Calculated properties

r2SCAN+rVV10 with HSE06 band edges predicts that the SrMoO4(112) (I4_1/a)/RbLuO2(10-14) (R-3m) interface has a valence band offset ΔE_v (positive if lower in RbLuO2) of -1.72 eV and a conduction band offset ΔE_c (positive if lower in RbLuO2) of -1.71 eV. r2SCAN+rVV10 with HSE06 band edges gives the SiS2(010) (Ibam)/InGa3N4(010) (Cm) [wurtzite (11-20)] interface a valence band offset ΔE_v (positive if lower in InGa3N4) of -1.58 eV and a conduction band offset ΔE_c (positive if lower in InGa3N4) of 0.11 eV. r2SCAN+rVV10 with HSE06 band edges gives the Th3N4(0001) (R-3m)/ThOS(001) (P4/nmm) interface a valence band offset ΔE_v (positive if lower in ThOS) of 1.39 eV and a conduction band offset ΔE_c (positive if lower in ThOS) of 1.78 eV. r2SCAN+rVV10 with HSE06 band edges gives the Ag2BaSnSe4(001) (I222)/MgSb2O6(001) (P4_2/mnm) interface a valence band offset ΔE_v (positive if lower in MgSb2O6) of 3.10 eV and a conduction band offset ΔE_c (positive if lower in MgSb2O6) of 0.71 eV.